compound & system & functional & remark & gain of s electrons in the atom's sphere (relative to the same atom without the defect) \\
\hline
a-InGaZnO4 obtained at a quenching rate of 270 K ps⁻¹ & Ga atom (with a share of the trapped electrons; neighbours O at 1.87, 1.91 and 1.91 Å; nearest metal In at 2.88 Å; 1.59 Å from the defect) at an O vacancy (charge 0; the missing O was bonded to 2 In, 1 Ga and 1 Zn; nearest metals Ga at 1.6 Å, In at 1.9 Å, Zn at 2.0 Å, In at 2.3 Å and In at 3.6 Å) & r2SCAN & a learned potential made the glass & 0.07 \\